Calculated properties

When Ga_Si in Ca4Al3Si (space group Pmm2, #25) (substituted fraction x = 1/4) is calculated with r2SCAN, the density of states within about 0.4 eV of the Fermi level is 0.542 states/eV per atom. When neutral V_Sc in Y2ScAs2 (space group P4/mbm, #127) (30-atom cell, chemical potentials of the pure elements) is calculated with r2SCAN+SOC (remark: doubtful: it includes the strain energy of another functional's geometry), the defect formation energy is 1.82 eV. We ran HSE06 on the (11-20) facet of Cd3S2Te (space group P3m1, #156) (slab thickness = 8.5 Å) and found that its surface energy is 0.25 J/m². We ran LDA on MoGeO4 (space group I41md) and found that its theoretical band gap is 0.00 eV.